Calculated properties

1. amorphous SiO2 film surface with an areal OH density of 4.1/nm², reaction O-H* + Hf(MeCp)2Me(OMe) → O-Hf(MeCp)2(OMe)* + CH4 (Hf(MeCp)2Me(OMe) = methoxo(methyl)bis(methylcyclopentadienyl)hafnium), lateral cell area: 1.45 nm²: rev-vdW-DF2//r2SCAN+rVV10 (remark: not checked against measurements; one patch of a glass that a learned potential made; the gaseous product is hardly bound there; the reference surface relaxed to a lower form; the slab has a lower form) reaction energy from the separated reactants to the adsorbed products -2.60 eV
2. bare (110) face of molybdenum, reaction Ru(chd)(CO)3 → Ru(chd)(CO)2* + CO* (Ru(chd)(CO)3 = tricarbonyl(1,3-cyclohexadiene)ruthenium), lateral cell area: 1.12 nm²: optB88-vdW//r2SCAN+rVV10 (remark: not checked against measurements) reaction energy from the separated reactants to the adsorbed products -4.92 eV
3. Al(Me-amd)Cl2(a) → AlCl2(a) + Me-amd(a) over IrAl(110) with Al/Ir termination, Me-amd: N,N'-dimethylacetamidinate: RPBE//rev-vdW-DF2 (remark: this method puts whole depositions too far uphill) surface reaction energy ΔE, each adsorbate in its own cell -0.13 eV
4. bare Ru(0001), reaction HfCl4 → HfCl3* + Cl* at a full inhibitor layer of N,N-dimethylaniline (bound by PhNMe2 → C8H10N* + ½ H2; 1.9 per nm²), 1.57 nm² cell: rev-vdW-DF2//r2SCAN+rVV10 (remark: not checked against measurements; the inhibitors move aside, over an unknown barrier) reaction energy from the separated reactants to the adsorbed products 0.25 eV
5. fragmentation of Rh(111)-bound SiHOC(CF3)(CHC(CF3)(O)) into SiH and hexafluoroacetylacetonate (hfac) adsorbates, hfac: hexafluoroacetylacetonate: r2SCAN+rVV10//rev-vdW-DF2 (remark: not checked against measurements; the slab's lower magnetic state isn't used) surface reaction energy ΔE, each adsorbate in its own cell 0.23 eV
6. amorphous TiO2 film surface with an areal OH density of 4.1/nm², reaction [C6H6N]* + MoO2Cl2 → Cl* + [C6H6N]MoO2Cl at a full inhibitor layer of aniline (bound by aniline + OH* → C6H6N* + H2O; 2.7 per nm²), lateral cell area: 1.46 nm²: rev-vdW-DF2//r2SCAN+rVV10 (remark: not checked against measurements; one patch of a glass that a learned potential made) reaction energy from the separated reactants to the adsorbed products -0.86 eV, ΔEr for non-interacting reactants going to non-interacting products -0.14 eV
7. β-Si3N4(0001) with 6.0 OH and 6.0 NH per nm², reaction O-H* + MoCl5 → O-MoCl4* + HCl, 1.50 nm² cell: optB88-vdW//r2SCAN+rVV10 (remark: not checked against measurements; the slab has a lower form) ΔEr for non-interacting reactants going to non-interacting products -0.49 eV
8. reaction Si2H6* + F* → SiH3SiH2* + HF* on Si-terminated tetragonal WSi2(112): optB88-vdW//rev-vdW-DF2 (remark: not checked against measurements) surface reaction energy ΔE, each adsorbate in its own cell 0.92 eV
9. bare TiN(100) slab, reaction Mo(NMe2)4 → C8H23MoN4* + H* (by C-H scission, on the surface's metal atoms; Mo(NMe2)4 = tetrakis(dimethylamido)molybdenum) at a full inhibitor layer of aniline (bound by aniline → C6H6N* + ½ H2; 4.5 per nm²), less one molecule per cell,, lateral cell area: 1.78 nm²: r2SCAN+rVV10 (remark: not checked against measurements; other bonds change too) reaction energy from the separated reactants to the adsorbed products 0.34 eV
10. amorphous Ta2O5 network, reaction Ta-O + H2O → Ta-OH + H-O of one molecule with one Ta-O bond, one typical bond, r = 2.05 Å, θ(Ta–O–Ta) = 108°/124° to it, nearest neighbors of attacked Ta: 6 O, of leaving O: 3 Ta: r2SCAN+rVV10 (remark: this method missed its lab check on reaction energies; a learned potential made the glass; other bonds change too; the search is unsure in glasses with a metal; the attacked bond doesn't fully break) net reaction energy E_rxn (reference: molecule in vacuum and empty glass matrix, negative values favorable) -0.15 eV
11. reaction Al(CH3CH(CH2)CH3)2(CH2CHCH2)* → Al(CH3CH(CH2)CH3)(CH2CHCH2)* + CH3CH(CH2)CH3* on Al/Ni-terminated NiAl(110): rev-vdW-DF2 (remark: this method puts whole depositions too far uphill) surface reaction energy ΔE, each adsorbate in its own cell -0.01 eV
12. reaction of adsorbed Al(CH3) with adsorbed H to form adsorbed Al and adsorbed CH4 on Cu(111): rev-vdW-DF2 (remark: this method puts whole depositions too far uphill) surface reaction energy ΔE, each adsorbate in its own cell 0.41 eV
13. otherwise unpassivated GaN(11-20) surface, reaction NH2* → NH* + H* (decomposition of an adsorbed fragment; the group's H moves to a surface N atom that is three or more bonds from its site, and its N atom bonds to a surface Ga atom that is two bonds from its site) at two bonded surface atoms (Ga-NH2 and N-H), 1.14 nm² slab cell: ωB97M-V//r2SCAN+rVV10 (remark: not checked against measurements) net energy change on reaction, ΔE 1.78 eV, reaction energy for forming the product at the most favourable site found 1.56 eV
14. conversion of adsorbed CH2CH and adsorbed oxygen into adsorbed CH2C and adsorbed OH on W(110): r2SCAN+rVV10//rev-vdW-DF2 (remark: not checked against measurements) surface reaction energy ΔE, each adsorbate in its own cell 1.10 eV
15. the reaction SiHBr3* → SiHBr2* + Br* on Si-terminated TiSi(210) (axes b < c < a): r2SCAN+rVV10//rev-vdW-DF2 (remark: not checked against measurements) surface reaction energy ΔE, each adsorbate in its own cell -0.65 eV
16. CH3OH* dissociation into CH3* and OH* on the Al/Co-terminated CoAl(110) surface: rev-vdW-DF2 (remark: not checked against measurements) surface reaction energy ΔE, each adsorbate in its own cell -1.26 eV
17. bare C54-TiSi2(001), reaction Mo(NtBu)2(NMe2)2 → Mo(NtBu)(NMe2)2* + NtBu* (Mo(NtBu)2(NMe2)2 = bis(tert-butylimido)bis(dimethylamido)molybdenum), 1.57 nm² cell: rev-vdW-DF2//r2SCAN+rVV10 (remark: not checked against measurements; other bonds change too; the slab has a lower form) adsorbed-product state energy with respect to the isolated reactants (with annealing of the surface) -4.31 eV
18. bare Co(0001), reaction Ru(EtCp)2 → Ru(EtCp)* + EtCp* (Ru(EtCp)2 = bis(ethylcyclopentadienyl)ruthenium) at a full inhibitor layer of aniline (bound by aniline → C6H6N* + ½ H2; 2.0 per nm²), 1.47 nm² cell: optB88-vdW//r2SCAN+rVV10 (remark: not checked against measurements; the inhibitors move aside, over an unknown barrier) reaction energy from the separated reactants to the adsorbed products -0.44 eV
19. reaction Me-amd* → CH3NC(CH3)NCH2* + H* on Al/Rh-terminated RhAl(110), Me-amd: N,N'-dimethylacetamidinate: optB88-vdW//rev-vdW-DF2 (remark: not checked against measurements) surface reaction energy ΔE, each adsorbate in its own cell -0.02 eV
20. the reaction SiCl2F* → SiCl2* + F* on Si-terminated IrSi(011) (axes b < a < c): RPBE//rev-vdW-DF2 (remark: not checked against measurements) surface reaction energy ΔE, each adsorbate in its own cell -0.56 eV
21. fluorine transfer from adsorbed Al(CH3CH(CH2)CH3)F to the Al-terminated Al3Ta(110) surface leaving adsorbed Al(CH3CH(CH2)CH3): optB88-vdW//rev-vdW-DF2 (remark: this method puts whole depositions too far uphill) surface reaction energy ΔE, each adsorbate in its own cell 0.66 eV
22. amorphous InGaZnO4 network, reaction Zn-O + H2O → Zn-OH + H-O of one molecule with one Zn-O bond, site-averaged over 3 representative bonds: r2SCAN on r2SCAN+rVV10 geometries (remark: the same calculation in r2SCAN+rVV10 missed its lab check on reaction energies; a learned potential made the glass; the search is unsure in glasses with a metal; many such bonds gave no path; at some sites the attacked bond doesn't fully break; at some sites it includes a lasting rearrangement of the glass) net reaction energy E_rxn (reference: molecule in vacuum and empty glass matrix, negative values favorable) 0.83 eV
23. Ir(111) surface, no adsorbates or surface termination groups, reaction Ti(NMe2)3* → Ti(NMe2)2* + NMe2* (further dissociation; following Ti(NMe2)4 → Ti(NMe2)3* + NMe2*; the grafted Ti is bonded to three Ir of the surface), 1.02 nm² slab cell: RPBE//r2SCAN+rVV10 (remark: not checked against measurements) net energy change on reaction, ΔE 0.57 eV
24. dissociation of adsorbed CH3O into CH3* and O* on Si-terminated NiSi2(111): rev-vdW-DF2 (remark: not checked against measurements) surface reaction energy ΔE, each adsorbate in its own cell -0.17 eV
25. dissociation of adsorbed CH3CH2CH2CH3 into CH3CH2CH2CH2* and H* on Si-terminated Mo3Si(110): RPBE//rev-vdW-DF2 (remark: not checked against measurements) surface reaction energy ΔE, each adsorbate in its own cell 0.44 eV